Simulation summary

Crystal & Space group & Case & Method & Result & experiment \\
\hline
EuMg$_2$As$_2$ & P$\bar{3}$m1 & (10$\bar{1}$1) surface & r2SCAN meta-GGA & work function Φ 2.61 eV & - \\
RbScS$_2$ & P6$_3$/mmc & - & r2SCAN meta-GGA & theoretical band-gap energy 2.18 eV & - \\
PrNi$_2$Bi$_2$ & P4/nmm & (110) surface, no spin & r2SCAN meta-GGA & work function Φ 3.74 eV & - \\
NbV$_5$C$_3$ & C2/m & - & r2SCAN meta-GGA & crystal elongation from the Wulff construction 1.01; flatness of the crystal's equilibrium form 1.089; weighted surface energy of the Wulff shape 2.84 J m⁻²; E$_{form}$ (5 nm NP) -0.212 eV atom⁻¹; Wadell sphericity of the Wulff polyhedron 0.96 & - \\
CrTi$_{15}$N$_{16}$ & Im$\bar{3}$m & - & DFT (PBEsol) & compression modulus 298 GPa & - \\
Sr7CoRh8Te8O48 & P1 & - & r2SCAN meta-GGA & volume 13.9 Å3/atom & - \\
MnSnI$_4$ & P2/c & - & r2SCAN+rVV10 & total magnetic moment per atom 0.00 μB per atom & - \\
ZnInAsSe & R3m & - & r2SCAN meta-GGA & formation energy per atom -0.57 eV atom⁻¹ & - \\
NaLu(SO$_4$)$_2$ & I$\bar{4}$ & - & r2SCAN meta-GGA & formation energy per atom -2.15 eV atom⁻¹ & - \\
Zr$_2$Al$_4$C$_5$ & R$\bar{3}$m & H in an interstitial position (H$_\text{i}$) & r2SCAN meta-GGA & H binding energy (one added atom) 0.21 eV; volume change on inserting one H atom 1.3 Å3; net spin moment change of the simulation cell after inserting one hydrogen atom 0.00 μB & - \\
AgGaGeSe$_4$ & I$\bar{4}$ & (101) surface & r2SCAN+rVV10 & surface energy γ 0.54 J m⁻² & - \\
Sr$_4$V$_4$O$_{11}$ & Pm & - & r2SCAN+U & volume 12.4 Å3/atom & - \\
Ag$_3$Cd & I4/mmm & - & r2SCAN+rVV10 & formation energy per atom -0.06 eV atom⁻¹ & - \\
NiZr$_2$S$_4$ & C2/m & (111) surface & r2SCAN meta-GGA & surface energy γ 0.38 J m⁻² & - \\
MgHg$_2$Te$_3$ & Cc & - & derived from HSE06, and from the study of doping limits (r2SCAN, against HSE06's band edges) & separation of the n-type and p-type Fermi-level pinning energies 1.22 eV & - \\
Ti$_2$HgN & P6$_3$/mmc & - & r2SCAN meta-GGA & volume 14.2 Å3/atom & - \\
CuHg$_2$AlTe$_4$ & I$\bar{4}$2m & - & the study of doping limits (r2SCAN+rVV10, against HSE06's band edges) & p-type Fermi-level pinning energy above the valence-band maximum 0.11 eV; n-type doping limit (E$_{CBM}$ − E$_F$) 0.36 eV; max(n-type doping limit below CBM, p-type doping limit above VBM) 0.36 eV & - \\
Ba$_8$Pt$_7$HfTe$_8$O$_{48}$ & P312 & (11$\bar{2}$0) surface & r2SCAN meta-GGA & surface energy γ 1.78 J m⁻² & - \\
SrRh$_2$O$_4$ & Pmmn & - & r2SCAN meta-GGA & formation energy per atom -1.60 eV atom⁻¹ & - \\
SrTm$_7$Ta$_8$C$_{16}$ & P$\bar{1}$ & - & r2SCAN meta-GGA & compression modulus 218 GPa & - \\
Mn$_2$Fe$_3$Al$_4$ & P$\bar{3}$m1 & no spin & r2SCAN meta-GGA & formation energy per atom 0.12 eV atom⁻¹ & - \\
ZnSiAsP & I2$_1$2$_1$2$_1$ & - & G₀W₀@r2SCAN (with r2SCAN's spin-orbit coupling added) & theoretical min. direct gap (G0W0, incl. SOC) 1.98 eV; theoretical energy of the minimum direct gap above E$_g$ in G₀W₀ with SO coupling 0.06 eV & - \\
zircon-type lutetium orthovanadate & - & - & G₀W₀@r2SCAN & theoretical E$_g$^QP (G₀W₀) 5.11 eV & band gap 3.8 eV (single crystal) \\
Na$_2$ZnS$_2$ & Ibam & - & r2SCAN meta-GGA & volume 20.9 Å3/atom & - \\